First-principles data

Calculations on RbBiCr2O8 in Pnna with DFT (r2SCAN) yield an energy above the convex hull of 0.0 meV per atom, a crystal binding energy relative to isolated atoms of 4.58 eV/atom, a volumetric mass density of 4.66 g/cm3 and a formation energy per atom including spin-orbit coupling of -1.812 eV/atom.